Simulation summary

adlayer of cod on Al/Cu-terminated η2-CuAl(001) (axes b < c < a), 1.48 nm² cell, cod: 1,5-cyclooctadiene
functional: r2SCAN+rVV10//rev-vdW-DF2
remark: not checked against measurements; may be too high, as it was run without spin
mean adsorption energy per adsorbate at 0.7 per nm² (negative values mean binding): -1.39 eV
mean adsorption energy per adsorbate at 1.4 per nm² (negative values mean binding): -1.36 eV
mean adsorption energy per adsorbate at 2.0 per nm² (negative values mean binding): -1.31 eV
mean adsorption energy per adsorbate at 2.7 per nm² (negative values mean binding): -1.19 eV

CO-covered Al-terminated NiAl(100), periodic surface cell of 1.0 square nanometres
functional: rev-vdW-DF2
remark: not checked against measurements
mean adsorption energy per adsorbate at 1.0 per nm² (negative values mean binding): -1.83 eV
mean adsorption energy per adsorbate at 3.0 per nm² (negative values mean binding): -1.72 eV
mean adsorption energy per adsorbate at 4.0 per nm² (negative values mean binding): -1.69 eV
mean adsorption energy per adsorbate at 5.0 per nm² (negative values mean binding): -1.52 eV
mean adsorption energy per adsorbate at 10.0 per nm² (negative values mean binding): -1.02 eV
mean adsorption energy per adsorbate at 12.1 per nm² (negative values mean binding): -0.95 eV

rhodium (100) surface with adsorbed CH3, periodic surface cell of 1.16 square nanometres
functional: r2SCAN+rVV10//rev-vdW-DF2
mean adsorption energy per adsorbate at 0.9 per nm² (negative values mean binding): -2.19 eV
mean adsorption energy per adsorbate at 3.4 per nm² (negative values mean binding): -2.18 eV
mean adsorption energy per adsorbate at 5.2 per nm² (negative values mean binding): -2.16 eV
mean adsorption energy per adsorbate at 6.9 per nm² (negative values mean binding): -2.11 eV
mean adsorption energy per adsorbate at 8.6 per nm² (negative values mean binding): -2.01 eV
mean adsorption energy per adsorbate at 10.3 per nm² (negative values mean binding): -1.84 eV

1,5-cyclooctadiene adsorbed as an adlayer on Ir(100), 1.86 nm² cell, cod: 1,5-cyclooctadiene
functional: RPBE//rev-vdW-DF2
remark: not checked against measurements; a forced packing, past saturation
mean adsorption energy per adsorbate at 3.8 per nm² (negative values mean binding): 0.72 eV
mean adsorption energy per adsorbate at 4.3 per nm² (negative values mean binding): 1.66 eV

NO-covered Al-terminated Ni2Al3(10-11), periodic surface cell of 1.21 square nanometres
functional: r2SCAN+rVV10//rev-vdW-DF2
remark: not checked against measurements; may be too high, as it was run without spin
mean adsorption energy per adsorbate at 0.8 per nm² (negative values mean binding): -4.41 eV
mean adsorption energy per adsorbate at 4.1 per nm² (negative values mean binding): -4.33 eV
mean adsorption energy per adsorbate at 9.1 per nm² (negative values mean binding): -3.84 eV

CH3* on Al/Cu-terminated θ-CuAl2(101), periodic surface cell of 1.41 square nanometres
functional: rev-vdW-DF2
remark: not checked against measurements
mean adsorption energy per adsorbate at 0.7 per nm² (negative values mean binding): -2.19 eV
mean adsorption energy per adsorbate at 2.8 per nm² (negative values mean binding): -2.18 eV
mean adsorption energy per adsorbate at 4.3 per nm² (negative values mean binding): -2.16 eV
mean adsorption energy per adsorbate at 5.7 per nm² (negative values mean binding): -2.08 eV
mean adsorption energy per adsorbate at 7.1 per nm² (negative values mean binding): -2.02 eV